Formula  Symmetry  Case  Functional  Result
orthorhombic CsTbBeSe$_3$  Cmcm  temperature: 300  Boltzmann equation in PET-OMat, on a structure that the potential relaxed and DFT didn't  MLIP-BTE fraction of phonon thermal conductivity arising from intermode tunneling at room temperature 11.40 %; fractional four-phonon scattering rate Γ$_4$/Γ$_{tot}$ of heat-carrying phonons at room temperature from the Boltzmann transport equation (BTE) using an ML interatomic potential 16.4 %; Λ$_{50}$ at room temperature (phonon BTE, MLIP) 8.8 nm; aa component of the lattice thermal conductivity tensor at room temperature (phonon Boltzmann equation, ML interatomic potential) 1.20 W/mK; lattice thermal conductivity along the b axis at room temperature from the Boltzmann transport equation with a machine-learning potential 0.39 W/mK; c-axis lattice thermal conductivity at room temperature from the Boltzmann transport equation with a machine-learned potential 0.85 W/mK
Sc3InN2  P63/mmc  temperature: 900  HSE  Γ$_{4ph}$/Γ$_{total}$ of heat-carrying modes (900 K, BTE, HSE06) 11.8 %; κ-weighted median phonon MFP (HSE06, BTE, 900 K) 7.3 nm
orthorhombic BaIn$_4$Se$_7$(001)  Pmn2$_1$  -  r2SCAN+rVV10  specific surface energy 0.54 J/m2
orthorhombic CuHg$_2$Se$_3$  Imm2  -  r2SCAN, with independent particles  imaginary part of the film's refractive index at 365 nm 1.24; optical constant n of the film at a wavelength of 365 nm 2.20
Bi2TeS2  R3m  -  Boltzmann equation in r2SCAN+rVV10  wave-like tunneling fraction of the lattice thermal conductivity at room temperature from r2SCAN with van der Waals corrections 10.13 %; ratio of κ$_L$ in the most conductive direction to that in the least conductive at room temperature (Boltzmann transport, r²SCAN) 2.56; lattice thermal conductivity along the least conductive direction at room temperature (BTE, r2SCAN) 0.83 W/mK; mean relative phonon linewidth at room temperature (dispersion-corrected r2SCAN) 4.6 %; direction-averaged lattice contribution to the thermal conductivity at room temperature from Boltzmann transport theory at the r2SCAN level 1.69 W/mK
BaMnPF  P4/nmm  -  HSE06 with independent particles  HSE06 high-frequency dielectric constant in the independent-particle approximation 6.00; α at 193 nm based on the HSE06 electronic structure 76.37 per μm
CaBi2Ta2O9  Cmc21  (100) surface  r2SCAN+rVV10  specific surface energy 1.06 J/m2
Y4ZrN5  C2/m  -  r²SCAN  total magnetic moment per atom 0.00 Bohr magnetons per atom